amorphous HfO2 with 6.7 F per nm², surface Hf atom (bonded to 5 O and F, and to C of the adsorbate; 3.4 Å below the adsorbate-free surface's top heavy atom) beside intact adsorbed Ru(EtCp)2, coverage 0.84 per nm² | r2SCAN on r2SCAN+rVV10 geometries (remark: one small patch, and a learned potential made the glass; the surface is metastable, as it has a lower form; less sure, as electrons probably drifted into a level that the hole pulls down) | net Bader charge of the core-ionized hafnium atom, core-hole charge included: 2.73 e
MoO₂Br₂* dissociation to MoOBr₂* + O* on NH/Mo(321) with 12.6 NH species/nm², 1.11 nm² surface supercell | harmonic transition-state theory on r2SCAN+rVV10//rev-vdW-DF2 (remark: the same calculation in rev-vdW-DF2 missed its lab check on clean surfaces' barriers; the barrier may be far too high, as the top wasn't joined to the reactant; no saddle, as the path falls straight to the products; may be too fast, as any rise to the separated fragments isn't counted) | log10 γ (reaction probability per gas-phase collision with the surface, no blocking by the layer, 300 °C): 0.0
clean (0001)-oriented α-Al₂O₃ surface, O atom (bonded to C, and to Al of the surface) of intact adsorbed HCHO, at a coverage of 0.73/nm² | HSE06 ΔSCF on r2SCAN+rVV10 geometries | O 1s binding energy (referenced to the vacuum level of the adsorbate-free surface, calibrated to one measured line): 536.12 eV | O 1s core-level shift with respect to the substrate line: 0.88 eV
F loss from TaF₅* to give TaF₄* and F* on the Al-terminated (110) facet of Al₃Ta already carrying 2.9 I adatoms per nm², 1.4 nm² surface supercell | r2SCAN+rVV10//rev-vdW-DF2 (remark: this method puts whole depositions too far uphill; an adsorbed state may be short-lived) | ΔE of reaction with adsorbates at infinite separation: -0.04 eV
shorted metal-ferroelectric-metal structure of Pca2_1 Hf₀.₅Zr₀.₅O₂(001) with Ta-terminated TaN(111) as top and bottom electrodes, 8 cation planes thick, ordered alloy, rock-salt TaN strained to fit the film, abrupt single-domain model, polarization counted from cubic fluorite, with 1/2 O added and 1/2 H added for each outermost cation at its top interface, at the bottom electrode | PBEsol on r2SCAN+rVV10 geometries (remark: the same calculation in r2SCAN+rVV10 missed its lab check; an electrode reconstructed; a band edge may be pinned at the Fermi level; includes any change in the interface's bonding) | ΔΦB for electrons (P away from electrode − P toward electrode): -0.72 eV
clean InAs(001) β2(2×4), reaction H2S(g) → SH* + H* (dissociative adsorption) at the two atoms of one dimer (bare As and bare As), top dimer, 2.96 nm² surface cell | rev-vdW-DF2//r2SCAN+rVV10 (remark: r2SCAN+rVV10 missed its lab check on barriers; the saddle may be that of another motion) | activation energy referenced to an intermediate: 1.17 eV | apparent barrier referenced to separated reactants: 0.52 eV | ΔE‡_rev (referenced to an intermediate): 0.77 eV
oxygen vacancy (V_O) close to the interface of ZnO(11-20) with amorphous Al₂O₃, 0.6 Å into ZnO from interface no. 2, site having 1 Al and 3 Zn atoms as bonding partners | TASK (remark: one site in one model; a metastable level in HSE06; the same calculation in HSE06 missed its lab check) | (+2/+1) charge transition level above the VBM of ZnO: 2.02 eV | (+1/0) charge transition level above the VBM of ZnO: 1.32 eV
gaseous Hf(OMe)3(OSiMe3), name: trimethoxo(trimethylsiloxo)hafnium | r2SCAN-D4//ωB97X-D3(BJ) (remark: not checked against measurements; the ion is at best metastable) | AEA: -0.51 eV | vertical photodetachment energy of the anion: 1.31 eV
4H-SiC(000-1), with one H on each top C atom, after adsorbing 6.1 HF per nm², reaction HF(g) → HF(surface, split or whole), 0.98 nm² cell | r2SCAN+rVV10 (remark: this method missed its lab check on metals; a rebuilt layer, which a real surface needn't reach; on the hexagonally stacked one of this polytype's two terraces) | mean energy of reaction for building up this coverage from zero: -1.31 eV | average reaction energy from 4.1 per nm² to this coverage: -1.45 eV
Al(CH₃CH(CH₂)CH₃)2(CH₂CHCH₂) adsorbed at the Al termination of Ni₂Al₃(10-11) | r2SCAN+rVV10//rev-vdW-DF2 (remark: the same calculation in rev-vdW-DF2 missed its lab check; some starts fell apart, so it may be short-lived) | adsorption energy (negative values indicate binding): -2.54 eV | formation energy (reference species: Al(s), CH₄(g), H₂(g)): 6.90 eV
trigonal Nb₂N (P-31m, No. 162), Snᵢ migration | optB86b-vdW on r2SCAN geometries (remark: not checked against measurements; a lower, disordered structure isn't counted) | migration barrier within the (001) plane: 0.63 eV | 3D migration barrier: 1.96 eV | transition-state solution energy of Sn, highest saddle, vs. elemental bulk Sn: 8.88 eV | true interstitial energy above the ground-state configuration on a host lattice site: 0.16 eV | interstitial migration energy Em along a path that never takes a substitutional site: 0.47 eV
cubic InP (F-43m, No. 216), complex of a Mg substitutional on In and a Se substitutional on P (MgIn–SeP), lowest formation energy configuration for each q | HSE06 | lowest principal value of the force dipole tensor at defect charge q = 0 (positive when it dilates the crystal): 1.2 eV | middle principal value of the elastic dipole tensor Pij at q = 0 (positive = expands the crystal): 1.8 eV | largest eigenvalue of the defect force-dipole tensor at charge 0 (positive when the defect expands the lattice): 1.8 eV
a-InZnO (In:Zn = 5:1), O atom (bonded to 3 In and 1 Zn; 3.67 Å from the defect) at an O vacancy holding one H (charge +1; as H on metal; the missing O was bonded to 4 In; nearest metals In at 2.0 Å, In at 2.4 Å, In at 2.4 Å, In at 2.9 Å and In at 3.4 Å) | LAK on r2SCAN geometries (remark: such values missed their lab check; a learned potential made the glass) | oxygen-17 quadrupolar coupling C_Q: 1.39 MHz
MgO(111) after surface hydroxylation, with 13.1 OH/nm² in bridging positions, C atom (bonded to 3 H and N; C-N 1.44 Å; one of 2 alike) of intact adsorbed Hf(NMe2)4, at a coverage of 1.09/nm² | HSE06 ΔSCF on r2SCAN+rVV10 geometries (remark: not checked against measurements) | C 1s core-level shift (CLS) vs. C bonded to 3 H and N in gas-phase TDMAH, averaged over 8 such atoms: -2.43 eV
Ge(100)-(2×1) with each dimer carrying OH on one atom and H on the other, OH always on the same side of the row, reaction O-H* + TiCl4 → O-TiCl3* + HCl (first ligand exchange), surface cell area 1.28 nm² | transition-state theory on HSE06-D3(BJ)//r2SCAN+rVV10 with a ωB97M-V cluster correction (remark: r2SCAN+rVV10 missed its lab check on barriers) | log10 of the rate constant in s⁻¹ from the adsorbed state at 100 °C: 3.2 | log10 of the rate constant in s⁻¹ from the adsorbed state at 200 °C: 5.2 | log10 of the rate constant in s⁻¹ from the adsorbed state at 300 °C: 6.5 | log10 of the rate constant in s⁻¹ from the adsorbed state at 400 °C: 7.4
amorphous oxide with a metal composition of In:Ga:Zn = 2:3:1, In atom (bonded to 6 O at 2.14 to 2.56 Å), quenched structure 5, no defects | r2SCAN (remark: such values missed their lab check, which had only other elements; a learned potential made the glass) | C_Q(¹¹⁵In): 263 MHz | EFG asymmetry parameter η: 0.61